Calculations on the initial uptake of bis(ethylcyclopentadienyl)ruthenium after the inhibitor trimethoxy(propyl)silane (100 Pa; a layer with a one-molecule gap in each cell wherever it stays) on bare Ru(0001) versus methylated amorphous SiO2 (a model of SiOCH), with 2.8 Si-CH3 and 1.4 OH per nm² (precursor at 10 Pa) with transition-state theory on rev-vdW-DF2//r2SCAN+rVV10 (no better than guessing on published processes) (remark: this method missed its lab check on sticking probabilities; first steps on ideal surfaces, not a film's selectivity; one patch of a glass that a learned potential made; the slab may have a lower form; this approach missed its lab check on selectivity; uptake on SiOCH may be too high) yield a log10 of the uptake rate ratio of Ru(0001) to SiOCH at 250 °C of 17.8 and a log10 of the uptake rate ratio of Ru(0001) to SiOCH at 350 °C of 15.0.